GGA-PBEsol gives Fe3Co7 (P-6m2) (remark: doubtful) a near-Fermi-level density of states (DOS, window half-width ≈ 0.4 eV) of 1.404 states/eV per atom, a spin polarization P close to the Fermi level of -7.59 % and a largest local magnetic moment (spin contribution) of 1.620 Bohr magnetons. OFR2 gives hexagonal ZnPtBa (P6_3/mmc, No. 194) (remark: doubtful) a near-Fermi-level density of states (DOS, window half-width ≈ 0.4 eV) of 0.400 states/eV per atom. rev-vdW-DF2 predicts that a neutral vacancy on the Se sublattice (V_Se) (site 4 of 4) in monoclinic TaHf3S4Se4 (Cm, No. 8) (supercell of 24 atoms) has a near-Fermi-level density of states (DOS, window half-width ≈ 0.4 eV) of 0.465 states/eV per atom. r2SCAN+SOC gives a Sr-for-La substitution (Sr_La) in orthorhombic Al4CuAg3La2 (C222, No. 21) (1/6 substitution) a near-Fermi-level density of states (DOS, window half-width ≈ 0.4 eV) of 0.538 states/eV per atom. DFT-LDA gives Pd16Al15Ga (Fm-3m) a near-Fermi-level density of states (DOS, window half-width ≈ 0.4 eV) of 0.334 states/eV per atom. HSE12 predicts that a Co-for-Pt substitution (Co_Pt) in monoclinic PtNb2Si2 (C2/m, No. 12) (1/6 substitution) has a near-Fermi-level density of states (DOS, window half-width ≈ 0.4 eV) of 0.252 states/eV per atom. GGA-PBEsol predicts that a neutral Pt-on-Fe antisite defect (Pt_Fe) in triclinic Ni5Pt4Fe4 (P-1, No. 2) (supercell of 26 atoms) (remark: doubtful: it relaxed to a cell whose proportions differ from the given one's by over 8%) has a near-Fermi-level density of states (DOS, window half-width ≈ 0.4 eV) of 0.932 states/eV per atom, a spin polarization P close to the Fermi level of -41.26 %, a net spin magnetic moment per cell of 29.89 Bohr magnetons and a largest local magnetic moment (spin contribution) of 2.955 Bohr magnetons. MS1 gives an Ag-for-Ni substitution (Ag_Ni) in cubic NiTi2 (Fd-3m, No. 227) (1/8 substitution) a near-Fermi-level density of states (DOS, window half-width ≈ 0.4 eV) of 1.158 states/eV per atom. r²SCAN predicts that a Mo-for-Bi substitution (Mo_Bi) (site 1 of 2) in monoclinic BiBaO3 (C2/m, No. 12) (1/6 substitution) has a near-Fermi-level density of states (DOS, window half-width ≈ 0.4 eV) of 0.096 states/eV per atom. GGA-PBEsol predicts that a neutral Cu-on-Co antisite defect (Cu_Co) in monoclinic CuAgCo (C2/m, No. 12) (supercell of 36 atoms) has a near-Fermi-level density of states (DOS, window half-width ≈ 0.4 eV) of 0.772 states/eV per atom, a spin polarization P close to the Fermi level of -53.74 %, a net spin magnetic moment per cell of 17.34 Bohr magnetons and a largest local magnetic moment (spin contribution) of 1.630 Bohr magnetons. r²SCAN predicts that neutral interstitial Al (Al_i) in hexagonal Al3Ag2Ni (P-6m2, No. 187) (supercell of 24 atoms) has a near-Fermi-level density of states (DOS, window half-width ≈ 0.4 eV) of 0.317 states/eV per atom. r2SCAN+SOC predicts that neutral N at an interstitial site (N_i) in monoclinic Au2Ca3Sr4 (C2/m, No. 12) (supercell of 27 atoms) has a near-Fermi-level density of states (DOS, window half-width ≈ 0.4 eV) of 0.800 states/eV per atom. r2SCAN+SOC predicts that a neutral vacancy on the Zn sublattice (V_Zn) (site 2 of 3) in tetragonal Zn4Au3Ba2Ge (P-4m2, No. 115) (supercell of 30 atoms) has a near-Fermi-level density of states (DOS, window half-width ≈ 0.4 eV) of 0.413 states/eV per atom. GGA-PBEsol gives a Na-for-Mo substitution (Na_Mo) (site 1 of 2) in hexagonal MoN (P6_3/mmc, No. 194) (doped with 6.25% sodium) a near-Fermi-level density of states (DOS, window half-width ≈ 0.4 eV) of 0.370 states/eV per atom. GGA-PBEsol predicts that ScHfIrCo (F-43m) has a near-Fermi-level density of states (DOS, window half-width ≈ 0.4 eV) of 0.738 states/eV per atom. HSE predicts that monoclinic Zr4HfC5 (C2/m, No. 12) has a near-Fermi-level density of states (DOS, window half-width ≈ 0.4 eV) of 0.108 states/eV per atom.